Calculations on the (110) surface of L10 CoNi (P4/mmm) (5.1 Å film) with PBEsol yield an E<sub>vac</sub> − E<sub>F</sub> of 4.90 eV.

With WC, we obtain for the (110) cubic AgInSn surface (F-43m, no. 216) (7.0-Å-thick slab) an E<sub>vac</sub> − E<sub>F</sub> of 4.08 eV.

Calculations on the (10-10) rhombohedral In<sub>3</sub>Se surface (R-3m, no. 166) (3.4-Å-thick slab) with HISS (remark: doubtful) yield an E<sub>vac</sub> − E<sub>F</sub> of 4.47 eV.

With HISS, we obtain for the (110) tetragonal Cu<sub>2</sub>PdY<sub>3</sub> surface (P4/mmm, no. 123) (7.3-Å-thick slab) an E<sub>vac</sub> − E<sub>F</sub> of 3.19 eV.

Calculations on a (100) film of PtTe5 (about 10 Å thick, with Se for the outermost Te) with PBEsol yield an E<sub>vac</sub> − E<sub>F</sub> of 5.29 eV.

With r2SCAN, we obtain for the (11-20) surface of BaHfAu2Ga2 (P-6m2) (8.9 Å film) an E<sub>vac</sub> − E<sub>F</sub> of 3.53 eV.

With r2SCAN, we obtain for the (110) tetragonal Ni<sub>5</sub>Pt<sub>3</sub> surface (P4/mmm, no. 123) (7.5-Å-thick slab) (remark: doubtful) an E<sub>vac</sub> − E<sub>F</sub> of 5.14 eV.

Calculations on a sheet of monoclinic Mo<sub>2</sub>Se<sub>6</sub>Ta (Cm, no. 8) (2 ML) with optB88-vdW yield an E<sub>vac</sub> − E<sub>F</sub> of 5.57 eV.

Calculations on the (110) tetragonal MgNbZn<sub>2</sub> surface (P4/mmm, no. 123) (8.3-Å-thick slab) with r2SCAN+rVV10 yield an E<sub>vac</sub> − E<sub>F</sub> of 4.05 eV.

Calculations on the (0001) rhombohedral AgCu<sub>8</sub> surface (R-3, no. 148) (12.5-Å-thick slab) with SOGGA yield an E<sub>vac</sub> − E<sub>F</sub> of 4.76 eV.

Calculations on the (100) monoclinic Nb<sub>4</sub>Ti surface (C2/m, no. 12) (6.7-Å-thick slab) with PBEsol yield an E<sub>vac</sub> − E<sub>F</sub> of 3.77 eV.

Calculations on a (11-20) film of BaAg2Al (about 11 Å thick (on the ordered crystal's own axes), with Li for the outermost Ag) with r2SCAN yield an E<sub>vac</sub> − E<sub>F</sub> of 2.99 eV.

With r2SCAN, we obtain for the (110) cubic AgInPtSc surface (F-43m, no. 216) (4.7-Å-thick slab) an E<sub>vac</sub> − E<sub>F</sub> of 4.16 eV.

Calculations on the (11-20) hexagonal Al<sub>5</sub>Ga surface (P-6m2, no. 187) (8.5-Å-thick slab) with optB88-vdW yield an E<sub>vac</sub> − E<sub>F</sub> of 3.96 eV.

With r2SCAN, we obtain for a (010) film of Ir<sub>2</sub>MnTe<sub>6</sub> (≈8-Å-thick layer with the outermost Ir substituted by Ru, indices in the ordered crystal's lattice basis) an E<sub>vac</sub> − E<sub>F</sub> of 4.76 eV.

Calculations on the (101) tetragonal CoNb<sub>2</sub> surface (I4/mcm, no. 140) (9.6-Å-thick slab) with r2SCAN yield an E<sub>vac</sub> − E<sub>F</sub> of 4.09 eV.

Calculations on the (11-20) rhombohedral AlCu<sub>2</sub>Sc<sub>4</sub>Zn surface (R-3m, no. 166) (7.0-Å-thick slab) with PBEsol yield an E<sub>vac</sub> − E<sub>F</sub> of 3.91 eV.

With HSE06, we obtain for the (110) orthorhombic Ge<sub>2</sub>NiRuTi<sub>2</sub> surface (Pmn2<sub>1</sub>, no. 31) (9.7-Å-thick slab) an E<sub>vac</sub> − E<sub>F</sub> of 4.22 eV.

With HSE06, we obtain for the (10-10) surface of LaScNiP2 (P63mc) (6.9 Å film) an E<sub>vac</sub> − E<sub>F</sub> of 3.36 eV.

With r2SCAN, we obtain for the (11-20) surface of IrCo3Ni (R3m) (6.4 Å film) an E<sub>vac</sub> − E<sub>F</sub> of 4.52 eV.

With r2SCAN, we obtain for a (10-10) slab of hexagonal HfN (hafnium nitride) (P6<sub>3</sub>/mmc, no. 194) (13.5-Å-thick slab) an E<sub>vac</sub> − E<sub>F</sub> of 3.94 eV. In the lab, HfN (Fm-3m) shows a work function of 3.7 eV.

With PBEsol, we obtain for the (110) tetragonal C<sub>3</sub>Hf<sub>4</sub>N surface (P4/mmm, no. 123) (4.6-Å-thick slab) (remark: doubtful) an E<sub>vac</sub> − E<sub>F</sub> of 2.93 eV.

Calculations on the (100) tetragonal CoFe<sub>4</sub>Ni<sub>2</sub>Pd surface (I4mm, no. 107) (5.4-Å-thick slab) with PBEsol yield an E<sub>vac</sub> − E<sub>F</sub> of 4.79 eV.

With LDA, we obtain for the (100) tetragonal CHfNZr surface (I-4m2, no. 119) (11.5-Å-thick slab) an E<sub>vac</sub> − E<sub>F</sub> of 2.96 eV.

Calculations on a (100) film of Sr2Ni3 (about 8 Å thick, with Ba for the outermost Sr) with r2SCAN (remark: doubtful: the cell isn't fully relaxed) yield an E<sub>vac</sub> − E<sub>F</sub> of 2.16 eV.

With LDA, we obtain for the (101) tetragonal AlCa<sub>5</sub>Mg<sub>4</sub> surface (P4/mmm, no. 123) (7.6-Å-thick slab) an E<sub>vac</sub> − E<sub>F</sub> of 3.05 eV.

With r2SCAN+rVV10, we obtain for the (10-10) surface of Pd2NiSb6 (P-31m) (11.4 Å film) an E<sub>vac</sub> − E<sub>F</sub> of 4.74 eV.

Calculations on the (10-10) trigonal Co<sub>2</sub>La<sub>6</sub>Rh surface (P-31m, no. 162) (12.1-Å-thick slab) with rMS-RPBEl yield an E<sub>vac</sub> − E<sub>F</sub> of 2.52 eV.

With PBEsol, we obtain for the (10-10) rhombohedral CoF<sub>6</sub>Pt surface (R-3, no. 148) (7.2-Å-thick slab) an E<sub>vac</sub> − E<sub>F</sub> of 7.48 eV.

With PBEsol, we obtain for the (100) tetragonal GaRhRuTa surface (I-4m2, no. 119) (10.3-Å-thick slab) an E<sub>vac</sub> − E<sub>F</sub> of 4.68 eV.

With LDA, we obtain for the (110) surface of RbUAuSe3 (Cmcm) (11.9 Å film) an E<sub>vac</sub> − E<sub>F</sub> of 4.17 eV.

Calculations on the (110) orthorhombic Ir<sub>3</sub>Ni surface (Pmmm, no. 47) (6.5-Å-thick slab) with LDA yield an E<sub>vac</sub> − E<sub>F</sub> of 5.31 eV.